{"compound": "Ca3PtAl3Si2", "space_group": "P-62m, No. 189", "method": "DFT-r2SCAN", "wavelength at the reflectance minimum [nm]": 450, "reflectance at the dip minimum [%]": 42}